Within r2SCAN, Ti at the Σ19(331)[1-10] STGB in fcc Al (Al substitutional site, 3.9 Å off the boundary plane, 1 solute/0.87 nm²) (remark: this method missed its lab check; may depend on the cell's size) is found to have a segregation energy from a substitutional site in bulk Al (negative if bound) of 0.19 eV.